HISS gives an interstitial H2 molecule in amorphous In-Ga-Zn oxide (In:Ga:Zn = 10:1:1) (mean over sites beside voids) (remark: a learned potential made the glass; not checked against measurements) a lowest single-step barrier for H2 → M–H + OH (q = 0) of 0.54 eV and a minimum Ea for one intersite jump of H2 (q = 0) of 1.00 eV.
RPBE//rev-vdW-DF2 predicts that Si(CH3)(N(C(CH3)(NCH3))(CH3))(ads) on copper (111) (remark: the same calculation in rev-vdW-DF2 missed its lab check) has a formation energy referenced to gas-phase CH4, NH3, SiH4 and H2 of 6.17 eV.
ωB97M-V//r2SCAN+rVV10 gives the reaction O-H* + SiMe3(NHSiMe3) → O-SiMe3* + SiMe3(NH2) (SiMe3(NHSiMe3) = hexamethyldisilazane) on methylated a-SiO2 representing SiOCH, with surface densities of 2.8 nm⁻² for Si-CH3 and 1.4 nm⁻² for OH (1.45 nm² cell) (remark: r2SCAN+rVV10 missed its lab check on barriers; one patch of a glass that a learned potential made; the slab may have a lower form) a surface reaction barrier starting from the adsorbed state of 0.78 eV and a ΔETS (vs. separated reactants) of -0.22 eV.
r2SCAN on r2SCAN+rVV10 geometries gives a C atom (in C4O4W; bonded to O and W) of the adsorbed product of the step W(CO)5* → W(CO)4* + CO* (earlier: W(CO)6 dissociates at its bond to CO) on adsorbate-free Mo(110) (coverage 0.89 per nm²) (remark: the product may have lower forms) a C Bader charge (ground state) of 0.86 e, a final-state partial charge on C from Bader analysis, including the charge of the core hole of 0.18 e and a change in adsorbate Bader electron population from the ground state to the core-hole state (overestimates electron transfer) of 0.98.
ωB97M-V//ωB97X-D3(BJ) gives the gas-phase dissociative ionization e⁻ + SeH(SiH3) → SeH⁺ + SiH3 + 2 e⁻ (remark: not checked against measurements) a minimum energy thermochemically required for the reaction at 0 K of 12.98 eV.
r2SCAN molecular dynamics predicts that the recoil ejection of Cl from the surface of initially bare Ru(0001), then modified (added Cl: 5.3 per nm²) (kick along the outward normal to the Cl atom, which has 3 Cl-Ru bonds to the surface and is outermost, 0.76 nm² cell at 0 K) (remark: not checked against measurements) has an estimated outward kinetic energy of the ejected Cl atom after a recoil of 4.096 eV of 0.13 eV and an estimated outward kinetic energy of the ejected Cl atom after a recoil of 5.773 eV of 1.82 eV.
r2SCAN-D4//ωB97X-D3(BJ) predicts that the gas-phase dissociation Ge(SiH3)2 → Ge(SiH3) + SiH3 (remark: not checked against measurements) has a bond dissociation energy at 0 K of 2.37 eV.
r2SCAN on r2SCAN+rVV10 geometries gives one N2 molecule in phosphosilicate glass (PSG) with P:Si = 1:8 (Si32P4O74 model) (at one cell's bottleneck, in a ring of 9 Si and 9 O atoms, centred 1.45 Å from the nearest atom of the undisturbed glass, closest contact N to O 2.60 Å) (remark: not checked against measurements; the glass is a bond-switching model) an activation energy for permeation, from the gas phase to the top of the easiest path through the glass of 1.24 eV and an overall diffusion barrier along the optimal minimum-energy path (MEP) through the glass, referenced to the lowest-energy site of 1.33 eV.
a collision-limit estimate on ωB97M-V//PBE0-D3(BJ) predicts that the gas-phase reaction NbF5(thf) → NbF5 + THF (thf: tetrahydrofuran) (remark: not checked against measurements) has a maximum possible log10 k∞ at 200 °C, k∞ in s⁻¹ of 5.9, a maximum possible log10 k∞ at 300 °C, k∞ in s⁻¹ of 8.1 and a maximum possible log10 k∞ at 400 °C, k∞ in s⁻¹ of 9.6.
DD-r2SCAN predicts that Li on Zn's site next to Sn on In's site in InGaZnO4 [P2/m] (with its cations ordered, in its lowest form at each charge) (remark: the pair may not be bound; the supercell may bias an open shell's anisotropy; not checked against measurements) has a rate of change of the formation energy with equibiaxial tensile strain in (001), charge +1, Fermi level at the top of the valence band of 81 meV/% and a slope of defect formation energy vs. tensile strain, uniaxial stress along [100], charge +1, Fermi level at the valence band edge of 21 meV/%.
DFT (PBEsol) gives rutile TiO2 with 2 Al for Ti and 1 O vacancy in 8 formula units (lowest arrangement found, (101) film at 0% biaxial strain, space group Cm) (remark: not checked against measurements) a lowest zone-centre optical mode frequency (23-atom cell, LO–TO splitting neglected) of 93 1/cm and a frequency of the highest zone-center optical mode (23 atoms per cell, no LO/TO splitting) of 851 1/cm.
B3LYP-D4/C-PCM gives the second transition state in the aqueous cleavage of the Si-O bond of Si(OH)2F-OSiH3 (a cluster model of SiO2) by acetic acid (3 further explicit waters, etchant at 1 mol/L, associative path; at this point: H transfer) an internuclear distance of the scissile Si–O bond to the leaving group of 1.819 Å and an imaginary frequency (absolute value) of 403 1/cm.